Computed values

With HSE, we obtain for Cu_Si in 3C-SiC (space group F-43m, no. 216) (M_tot = 2 μ_B at q = -1, M_tot = 1 μ_B at q = -2) (remark: the spin is unsure; such values missed their lab check) a full width at half maximum of the emission band at 0 K for hole capture at charge -2 of 0.31 eV. With HISS, we obtain for C_O in monoclinic ZrO₂ (space group P2₁/c, no. 14) (O site type: 4 × Zr at mean 2.21 Å, spin polarization 1 μB at q = +1 and 0 μB at q = 0, metastable minimum used for q = +1) (remark: one charge is never the lowest (negative U); such values missed their lab check) an emission FWHM at 0 K for electron capture in charge state +1 of 0.55 eV. Calculations on the (C_O–Si_Hf) defect complex in monoclinic HfO₂ (space group P2₁/c, no. 14) (O site, CN = 4 (Hf), d_avg = 2.20 Å, M = 0 μB (q = 0), 1 μB (q = -1)) with HISS (remark: it has rearranged away from the named sites; one charge is never the lowest (negative U); a lower electronic state was found; one vibration describes it poorly; the host also self-traps holes; such values missed their lab check) yield a full width at half maximum of the emission band at 0 K for hole capture at charge -1 of 0.47 eV. Calculations on Nᵢ in α-Al₂O₃ (space group R-3c, no. 167) (spin magnetic moments of 1 and 0 μB in charge states 0 and -1, respectively, metastable in charge state -1) with r²SCAN (remark: such values missed their lab check) yield an emission FWHM at 0 K for electron capture in charge state 0 of 0.79 eV and a full width at half maximum of the emission band at 0 K for hole capture at charge -1 of 0.76 eV. Calculations on the (Ge_Si–Cᵢ) defect complex in Si (M_tot = 0 μ_B at q = 0, M_tot = 1 μ_B at q = -1) with HISS (remark: such values missed their lab check) yield a full width at half maximum of the emission band at 0 K for hole capture at charge -1 of 0.17 eV.